(11-20)-oriented Sc3O surface in P6322, 5.6 Å film by GGA-PBEsol => workfunction 3.01 eV
MgLaIrGe2, thin film exposing the (100) face, about 12 Å thick by GGA-PBEsol => workfunction 3.66 eV
ruthenium monosulfide, two-dimensional crystal by HSE (remark: doubtful) => workfunction 4.83 eV
(10-10)-oriented In2AlN3 surface in P-3m1, 8.2 Å film by DFT-LDA => workfunction 5.31 eV
AsSeCl, neutral As-on-Se antisite in a sheet, 36-atom cell by HSE => workfunction 6.03 eV
(110)-oriented Sc2IrCo surface in Fm-3m, 11.1 Å film by GGA-PBEsol => workfunction 4.03 eV
(110)-oriented MgLaSi2 surface in I41/amd, 4.5 Å film by r²SCAN => workfunction 3.50 eV
Ti5Rh4Pt in P4/mmm, (101) surface, 5.7 Å film by r2SCAN+SOC => workfunction 4.12 eV
Mg4PdBi, (001) film, about 10 Å thick (on the ordered crystal's own axes), with In for the outermost Mg by GGA-PBEsol => workfunction 3.86 eV
(110)-oriented CrIrGa2 surface in Fm-3m, 10.7 Å film by HSE => workfunction 4.83 eV
(001)-oriented CaPdAs2 surface in Cmcm, 6.9 Å film by GGA-PBEsol => workfunction 4.17 eV
(10-10)-oriented MoCo5 surface in P-62m, 3.8 Å film by DFT-LDA => workfunction 4.46 eV
(10-10)-oriented Al5Si surface in P-62m, 12.7 Å film by r2SCAN+rVV10 => workfunction 4.31 eV
(010)-oriented Zr2Ta3Ge4 surface in P21/c, 3.5 Å film by BEEF-vdW => workfunction 4.27 eV
La2SnSe5, thin film exposing the (100) face, about 12 Å thick (on the ordered crystal's own axes) by r²SCAN (remark: doubtful) => workfunction 5.37 eV
MoPt5Cu4 in P4/mmm, (110) surface, 5.8 Å film by r²SCAN => workfunction 5.18 eV
(001)-oriented CoNi5 surface in P2/m, 6.0 Å film by vdW-DF-cx => workfunction 4.98 eV
NiAl5, thin film exposing the (110) face, about 8 Å thick by MS-B86bl => workfunction 4.41 eV
(10-10)-oriented Ti2Rh3Cu surface in P-3m1, 7.4 Å film by HSE => workfunction 4.02 eV
PtAg3Zn4 in P4/mmm, (110) surface, 6.1 Å film by HSE => workfunction 4.41 eV
(001)-oriented Y3Te2Se surface in I4/mmm, 9.1 Å film by GGA-PBEsol (remark: doubtful) => workfunction 3.14 eV
ZrPd2In, thin film exposing the (110) face, about 7 Å thick by GGA-PBEsol => workfunction 4.27 eV
TiTaMoRh in F-43m, (110) surface, 11.1 Å film by r2SCAN+SOC => workfunction 4.58 eV
(010)-oriented Hf3NbCN2 surface in Imm2, 11.3 Å film by WC => workfunction 3.26 eV
Sc2Au2Zn3 in C2/m, (100) surface, 4.4 Å film by HSE => workfunction 3.61 eV
(100)-oriented La4BBrCl4 surface in C2/m, 8.6 Å film by GGA-PBEsol => workfunction 2.90 eV
(101)-oriented Sr2PdIn2Sn4 surface in I4/mmm, 11.4 Å film by vdW-DF-C09 => workfunction 3.51 eV
YIrSn in Pnma, (001) surface, 4.0 Å film by HSE => workfunction 3.12 eV
PdCuZnAl in P4mm, (110) surface, 6.4 Å film by GGA-PBEsol => workfunction 4.70 eV
(110)-oriented ScAuAg surface in I4mm, 5.0 Å film by HSE => workfunction 3.76 eV
(010)-oriented Ba2Ir2BGe2 surface in C2/m, 4.3 Å film by GGA-PBEsol => workfunction 3.54 eV
(100)-oriented Ta8Mo surface in I4/mmm, 14.7 Å film by GGA-PBEsol => workfunction 3.90 eV